Simulation summary

| formula | symmetry | theory | average DOS within approximately ±0.4 eV of the Fermi level [states/eV per atom] |
|---|---|---|---|
| Hf₂TiVTa₄Ge₄ | Amm2 | r²SCAN | 0.463 |